First-principles data

1. ordered Mg0.5Hg0.5S0.25Se0.75 (space group P3m1): DFT-r2SCAN m_h* (harmonic average over directions) 0.281 m0